DFT results

Calculations on a neutral Pb atom on Si's site in H-covered Si(111) (1.15 nm² simulation cell) with r2SCAN+rVV10 yield a mean length of the Pb atom's bonds to the host (in the top atomic layer) of 2.58 Å, a mean length of the Pb atom's bonds to the host (in the second atomic layer) of 2.58 Å, a mean length of the Pb atom's bonds to the host (in the third atomic layer) of 2.59 Å, a mean length of the Pb atom's bonds to the host (in the fourth atomic layer) of 2.57 Å and a mean length of the Pb atom's bonds to the host (in the eighth atomic layer) of 2.56 Å.